DFT results

formula, symmetry, functional, excess of the least direct gap over the band gap by DD-r2SCANH [eV]
HgZnO2, I-4m2, DD-r²SCANH with spin-orbit coupling, 0.67
Zn2BeO3, Imm2, DD-r²SCANH with spin-orbit coupling, 0.00
Ba3Al2TiO4(BO3)2F2, Amm2, DD-r²SCANH with spin-orbit coupling, 0.30
ThVO4Br, C2/m, DD-r²SCANH with spin-orbit coupling, 0.15
CuCdZnAlTe4, I-4, DD-r²SCANH with spin-orbit coupling, 0.00
Fe3RuS8, R-3, DD-r²SCANH with spin-orbit coupling, 0.12
Zn(OH)2·H2O, R3, DD-r²SCANH with spin-orbit coupling, 0.00
Cs2MnAl(CN)6, Fm-3m, DD-r²SCANH with spin-orbit coupling, 0.26
Ge2Po3O10, P-1, DD-r²SCANH with spin-orbit coupling, 0.12
CaAl2Si2O8, P-3c1, DD-r²SCANH, 0.00
KCuS, Pnma, DD-r²SCANH with spin-orbit coupling, 0.04
tetragonal scheelite BiVO4, I41/a, DD-r²SCANH with spin-orbit coupling, 0.08
Na2ZnTiS4, I-4, DD-r²SCANH with spin-orbit coupling, 0.33
GeSe, Cmc2_1, DD-r²SCANH with spin-orbit coupling, 0.02
TiSnF6, Cc, DD-r²SCANH with spin-orbit coupling, 0.00
GaSiCN, P3m1, DD-r²SCANH with spin-orbit coupling, 0.00
Na4Ga3Ti3O12I, P-43n, DD-r²SCANH with spin-orbit coupling, 0.00
WMoS8, P1, DD-r²SCANH with spin-orbit coupling, 0.10
BaMgZnSb2, P3m1, DD-r²SCANH with spin-orbit coupling, 0.00
ZnGaAlO4, Imma, DD-r²SCANH with spin-orbit coupling, 0.08
Cs2ZrO3, Cmcm, DD-r²SCANH with spin-orbit coupling, 0.00
NaB3Se5, Pna21, DD-r²SCANH with spin-orbit coupling, 0.07
AlSb, Pm-3n, DD-r²SCANH with spin-orbit coupling, 0.13
CaTiO3, Pca21, DD-r²SCANH, 0.03
TiSnO4, Cmmm, DD-r²SCANH with spin-orbit coupling, 0.00
kesterite Ag2ZnGeS4, I-4, DD-r²SCANH with spin-orbit coupling, 0.00
NaAsP2S6, P1, DD-r²SCANH with spin-orbit coupling, 0.50
Mg3Al8Si3P14, Pm, DD-r²SCANH, 0.07
half-Heusler FeZrTe, -, DD-r²SCANH with spin-orbit coupling, 0.62
RbTaS2, P6_3/mmc, DD-r²SCANH with spin-orbit coupling, 0.37
MgIn4P4Te, Imm2, DD-r²SCANH with spin-orbit coupling, 0.00
CdZnSi2As2P2, P1, DD-r²SCANH with spin-orbit coupling, 0.00